Calculated properties

1. Ba5TeS4 (C2/m): r2SCAN+rVV10 (remark: without LO-TO splitting) highest-frequency Γ mode without LO–TO splitting 215 cm⁻¹